Computed values

a-InGaZnO4 (cooling rate 3 K/ps), In atom (bonded to 5 O; 3.94 Å from the defect) at interstitial H (charge -1; as H on metal; nearest metals Zn at 1.5 Å, Ga at 2.5 Å, Ga at 2.7 Å, In at 2.9 Å and Ga at 3.0 Å) / HSE06 on r2SCAN geometries (remark: such values missed their lab check, which had only other elements; a learned potential made the glass; usually not the lowest form at this charge; includes a lasting rearrangement of the glass) / quadrupole coupling constant C_Q of ¹¹⁵In: 279 MHz
a-InGaZnO (In:Ga:Zn = 3:1:2), In atom (bonded to 5 O; 3.84 Å from the defect) at interstitial H (charge -1; as a hydroxyl; nearest metals In at 2.6 Å, In at 2.6 Å, Ga at 2.7 Å, Zn at 2.8 Å and In at 3.1 Å) / r2SCAN meta-GGA (remark: not checked against measurements; a learned potential made the glass; it may ionize in a larger cell; metals trap two of the electrons, and in HSE06 such forms are almost never as stable as charge +1; without the cell's charged background, about 0.2 eV higher per unit of positive charge; with the core hole its sign may differ) / In 1s XPS binding energy shift (initial-state approximation) referenced to the mean of all In sites in the defect-free film: 0.36 eV / change in the atom's initial-state In 1s binding energy on introducing the defect: 0.04 eV
beta-Si3N4 in P63/m, Mn on Si's site, charge +1, spin 1, about Cs symmetry, nucleus: Si with 4 N at 1.72 to 1.77 Å, 3.11 Å from the atom with the most spin, mean of 2 alike / r2SCAN on HSE06 geometries (remark: the isotropic part lacks core polarization) / isotropic hyperfine constant a(²⁹Si): -6.92 MHz / silicon-29 dipolar hyperfine coupling constant (A∥ − A_iso)/2: -1.03 MHz
t-phase ZrO2 (space group P42/nmc) with 6.25 cation% Ge, clamped to the polar phase's (001) plane at +2% biaxial strain, in its own lowest orientation, one quasi-random Zr30Ge2O64 cell / r2SCAN+rVV10 (remark: this method missed its lab check; the tetragonal cell is distorted, and is tetragonal only on average) / mean static dielectric constant at fixed strain: 23.9 / static relative permittivity perpendicular to the film plane, strain held fixed, 4-fold axis lying in the plane: 27.5 / lowest eigenvalue of the clamped static dielectric tensor: 17.8 / intermediate principal static dielectric constant (strain-clamped): 26.3 / greatest principal value of the static relative permittivity tensor at zero strain change: 27.6
silicon (100)-(2×1) surface passivated with one OH and one H per dimer, OH groups in a line on one side of the dimer row, reaction O-H* + O-Hf(NEtMe)3* → (O)2Hf(NEtMe)2* + HNEtMe (later ligand exchange; following O-H* + Hf(NEtMe)4 → O-Hf(NEtMe)3* + HNEtMe; the grafted Hf is bonded to one O of the surface), 1.18 nm² cell / rev-vdW-DF2//r2SCAN+rVV10 (remark: not checked against measurements; may be largely strain) / reaction energy including product desorption: -0.04 eV / pre-desorption reaction energy (to adsorbed products): -0.91 eV / desorption energy E_des (gaseous product): 0.87 eV
the gas-phase reaction SbMe2(SH) → SbMe2 + SH / ωB97M-V//PBE0-D3(BJ) (remark: not checked against measurements) / reaction enthalpy for bond cleavage at 298 K: 269.1 kJ mol⁻¹ / ΔrG (298 K, 1 bar): 226 kJ mol⁻¹ / ΔrG (500 K, 1 bar): 196 kJ mol⁻¹ / ΔrG (700 K, 1 bar): 167 kJ mol⁻¹
charge-compensated Bi-doped tetragonal Hf0.5Zr0.5O2 (P42/nmc) with Bi on 18.8% of cation sites and vacancies on 4.69% of O sites, stress-free, one quasi-random Hf13Zr13Bi6O61 cell / r2SCAN+rVV10 (remark: the tetragonal cell is distorted, and is tetragonal only on average) / theoretical density: 8.570 g cm⁻³ / effective polar phonon wavenumber: 227 1/cm
amorphous In-Ga-Zn oxide (In:Ga:Zn = 1:3:6), Zn atom (bonded to 4 O; 3.32 Å from the defect) at an O vacancy (charge +2; the missing O was bonded to 2 In, 1 Ga and 1 Zn; nearest metals In at 2.0 Å, Zn at 2.2 Å, Ga at 2.3 Å, In at 2.7 Å and Zn at 3.3 Å) / LAK on r2SCAN geometries (remark: such values missed their lab check; a learned potential made the glass; includes a lasting rearrangement of the glass) / ⁶⁷Zn quadrupole coupling constant (C_Q): 23.7 MHz
one rhenium atom on an unsupported 1H-phase MoS2 monolayer with one sulfur vacancy on the upper side / RPBE on r2SCAN+rVV10 geometries (remark: the same calculation in r2SCAN+rVV10 missed its lab check; a lower state that displaces an atom of the sheet isn't counted) / lowest-energy-site energy with respect to an adatom on the pristine monolayer: -2.63 eV
the reaction cyclo[C(CC)CCHCCHCH]* → cyclo[C(CC)CCCCHCH]* + H* on Ru(10-11) / optB88-vdW//rev-vdW-DF2 (remark: not checked against measurements) / reaction energy with each species adsorbed separately: 0.34 eV
the gas-phase dissociative ionization e⁻ + MnO2 → MnO + O⁺ + 2 e⁻ / r2SCAN-D4//ωB97X-D3(BJ) (remark: not checked against measurements) / thermochemical threshold at 0 K: 18.36 eV
gas-phase silyl group transfer between IrCl(CO)3 and Si2H6 producing Ir(SiH3)(CO)3 and SiH3Cl / ωB97X-D3(BJ) / entropy of reaction at 298 K and 1 bar: 8.5 J/(mol K) / reaction zero-point energy change ΔE_ZPE: 1.9 kJ mol⁻¹
AlN with dual cation substitution by Zn (8.33%) and Si (8.33%) in the layered-hexagonal (h-BN-type) phase, layers held planar, clamped to the wurtzite phase's (0001) plane at +1% biaxial strain, one quasi-random Al40Zn4Si4N48 cell / r2SCAN+rVV10 / mean qB(Al): 2.53 e / mean qB(Zn): 1.13 e / mean qB(Si): 3.18 e / mean qB(N): -2.46 e
a vacancy of O at the 180° domain wall on (100) in polar orthorhombic (Pca21) ZrO2, with the tetragonal pattern reversed and the polar layers in register, charge 0, defect at (0.25, 0.75, 0.25) of the non-polar parent's cell, 3-fold O site, one defect per 51 Å² of wall, wall moving with oxygen crossing the cation plane / r2SCAN on r2SCAN+rVV10 geometries (remark: not checked against measurements; the wall slides freely from some places) / overall DW propagation barrier across the defect site (easier direction): 0.421 eV / ΔE_barrier for the DW to pass the defect, overall, harder direction: 0.457 eV
a-InGaZnO (In:Ga:Zn = 1:3:2), Ga atom (neighbours O at 1.82, 1.88 and 1.89 Å; nearest metal Zn at 3.05 Å; 1.66 Å from the defect) with the most spin in its sphere at an O vacancy (charge +1; the missing O was bonded to 2 Ga and 1 Zn; nearest metals Ga at 1.7 Å, Zn at 2.9 Å, Ga at 3.0 Å, Ga at 3.1 Å and Ga at 3.3 Å) / r2SCAN meta-GGA (remark: not checked against measurements; a learned potential made the glass; this method's Ga and In couplings were 30 to 70% too small in two measured radicals; the isotropic part lacks core polarization; this form is never the stable one in HSE06) / ⁶⁹Ga isotropic hyperfine coupling constant: 2949 MHz / ⁶⁹Ga hyperfine tensor eigenvalue closest to zero: 2870 MHz / ⁶⁹Ga hyperfine tensor eigenvalue of second-largest magnitude: 2872 MHz / ⁶⁹Ga HFC tensor principal value of greatest magnitude: 3105 MHz
HfSiO4 in I41/amd, vacancy of Hf next to interstitial H, charge 0, spin 1/2, about C1 symmetry, nucleus: H with 1 O at 0.97 Å, part of the defect, 2.74 Å from the atom with the most spin / DD-PBE0 on HSE06 geometries (remark: this charge is never the stable one) / isotropic hyperfine constant a of the ¹H nucleus: 0.01 MHz / ¹H dipolar hyperfine coupling T (A∥ = a_iso + 2T): 3.28 MHz / atomic spin population (Voronoi partitioning): 0.000 electrons
GaAs (space group F-43m) doped with 3.4×10²⁰ cm⁻³ S occupying 1.56% of the As sublattice, periodic array of neutral dopants, at the undoped r2SCAN lattice, no spin-orbit coupling / LAK on r2SCAN geometries (remark: not checked against measurements) / height of the L valley above the bottom of the conduction band in the pure host: 0.271 eV / change in L-valley energy upon doping, measured from the conduction band edge: 0.092 eV
quartz (silica) in P3_221, Zn at the Si position (Zn_Si), charge -1, spin 1/2, about C2 symmetry, nucleus: O with 2 Si at 1.61 to 1.63 Å, 2.56 Å from the atom with the most spin, mean of 2 alike / r2SCAN on HSE06 geometries / ¹⁷O quadrupole coupling constant: -4.77 MHz / atomic spin population (Voronoi partitioning): 0.008 electrons
the reaction cyclo[CCCHCHCHCH]* → cyclo[CCCCHCHCH]* + H* on Si-terminated tetragonal WSi2(112) / harmonic transition-state theory on r2SCAN+rVV10//rev-vdW-DF2 (remark: the same calculation in rev-vdW-DF2 missed its lab check on barriers; a much lower path may exist) / log10 k_fwd (s⁻¹) at 200 °C: -1.8 / log10 k_fwd (s⁻¹) at 300 °C: 0.7 / log10 k_fwd (s⁻¹) at 400 °C: 2.4 / log10 kb (s⁻¹ per site, unit coverages) at 300 °C: -3.2
6-atom Ru cluster on bare CoSi2(111), ending in a Si-Co-Si trilayer, unreacted with the surface / r2SCAN+rVV10 (remark: this method missed its lab check; the flat form isn't level) / energy of the heaped or upright form less the flat-lying form: 1.35 eV
gaseous BMe2(StBu), name: (tert-butanethiolato)dimethylborane / ωB97M-V without VV10//ωB97X-D3(BJ) (remark: not checked against measurements) / orientationally averaged static electronic polarizability: 16.8 Å³
bare Cu(111) surface, ordered monolayer of the amine C18H39N (R-NH2 → RNH2*, R = octadecyl), 3.64 molecules per nm², 1 per cell / rev-vdW-DF2 (remark: not checked against measurements) / per-molecule reaction energy ΔEr (from the uncoated surface and gaseous reactant, ΔEr < 0 favorable): -2.05 eV / area-normalized reaction energy with respect to the uncoated substrate and the vapor (negative values favorable): -7.5 eV/nm² / work function Φ of the uncoated substrate: 5.07 eV
a free-standing (11-20) film of 10 cation layers cut from wurtzite (P63mc) ZnO, with 3 HF taken up on each face per 29 Å² cell / one-shot HSE06 on r2SCAN+rVV10 orbitals and geometries (remark: not checked against measurements; sensitive to the arrangement of H) / shift in bulk-based ionization potential from the bare-slab value (averaged over both surfaces): 0.56 eV
gaseous SbS2, name: antimony disulfide / PBE0-D3(BJ)//ωB97X-D3(BJ) (remark: not checked against measurements) / ionisation energy (vertical): 9.09 eV / IE_ad (rearranged cation structure): 7.48 eV / electron affinity (vertical): 3.09 eV / EA_adiab: 3.33 eV / vertical detachment energy (VDE) of the anion: 3.41 eV